Computed values

Ga2Al4AsPSb4 in P3m1
functional: SCAN
remark: doubtful: it includes the strain energy of another functional's geometry
ΔH_mix relative to GaAl2PSb2 (P3m1) and GaAl2AsSb2 (P3m1): -0.846 meV/atom